Computed values

Calculations on an unsupported (0001) film with a thickness of 1.11 nm, made of MoP (space group P6̄m2) (conduction along [11̄00] at 300 K, ordered array of 5.5 nitrogen adatoms per nm² on the upper face of 7 atomic layers ending in molybdenum on both sides) with r²SCAN (remark: not checked against measurements) yield a ballistic conductance per width (Fermi level shifted by -0.2 eV) of 7.84 G₀/nm, a ballistic conductance per width (Fermi level shifted by -0.1 eV) of 7.10 G₀/nm, a ballistic conductance per width (Fermi level shifted by +0.1 eV) of 6.71 G₀/nm and a ballistic conductance per width (Fermi level shifted by +0.2 eV) of 5.71 G₀/nm. Calculations on V_O defect in the interface region of a-ZrO₂ on a-Al₂O₃ (a-ZrO₂ side, 1.7 Å from interface 2, local coordination 1 Al + 2 Zr, Fermi level at the valence band maximum of a-ZrO₂, O₂ molecule reference) with HISS (remark: one site in one model; includes a wider rearrangement of the stack; the carrier is trapped on other atoms nearby; not converged with the cell's size; not checked against measurements) yield a formation energy (charge +1) of 1.53 eV. With RPBE, we obtain for one Ru adatom on pseudomorphic 2 ML Ru/Pt(111) (remark: not checked against measurements; the added element's arrangement is assumed) a hopping diffusion barrier in the easiest direction of 0.592 eV. Calculations on a Ga atom (in CH3Ga; bonded to C, and to 2 N and Al of the surface) of reacted GaMe3 (split into CH3Ga (on Al and N) and 2 × CH3 (on Al)) on bare AlN(10-10) (coverage 1.08 per nm²) with PBEsol ΔSCF on r2SCAN+rVV10 geometries (remark: its lab check passed, but had no case like this; its calibration, in a metal, may not carry over; other products may be lower) yield a core-level Ga 2p3/2 binding energy (from the vacuum level of the adsorbate-free surface, calibrated to one measured line) of 1122.82 eV. Calculations on ZrO₂ (polar orthorhombic, Pca2_1) co-doped with Gd on 3.12% and Ga on 3.12% of cation sites, with charge-compensating vacancies on 1.56% of the O sublattice (mechanically free, single Zr₃₀GdGaO₆₃ SQS, monodomain, long axis as 1, polarization as 3, sign of P taken from the fluorite reference) with r2SCAN+rVV10 yield a clamped-ion piezoelectric constant e33 of 0.62 C/m², an internal-strain part of the piezoelectric constant e33 of -1.97 C/m² and a clamped-ion elastic constant C33 of 426 GPa. Calculations on wurtzite AlN alloyed with Gd at 16.7% of the cation sites (single-domain (0001) epitaxial film, 0% biaxial strain, alloy modeled by one Al₄₀Gd₈N₄₈ SQS) with r2SCAN+rVV10 yield a clamped-ion piezoelectric constant e33 of -0.54 C/m², an internal-strain part of the piezoelectric constant e33 of 2.12 C/m² and a clamped-ion elastic constant C33 of 410 GPa. With ωB97M-V//PBE0-D3(BJ), we obtain for the gas-phase reaction Co(iPr-amd)2 → Co(iPr-amd) + iPr-amd (iPr-amd: N,N'-diisopropylacetamidinate) (remark: not checked against measurements) a reaction enthalpy at 298 K of 412.8 kJ/mol. Calculations on polar orthorhombic (Pca21) ZrO2 with Y on 6.25% of the cation sites and compensating vacancies on 1.56% of the O sites ((001) film at 0% biaxial strain, one quasi-random Zr30Y2O63 cell, lowest unconstrained path found for polarization reversal in 32 formula units) with DFT-LDA (remark: not checked against measurements) yield a switching barrier of 23.7 meV per formula unit.